Calculated properties

formula, case, method, remark, segregation energy from its most stable site in bulk Mo (negative if bound) (most stable site) [eV]
Zn at the Σ3 (112)[1-10] symmetric tilt grain boundary (coherent twin) in bcc Mo, 1.37 solute atoms per nm², PBEsol, the same calculation in r2SCAN missed its lab check, -0.16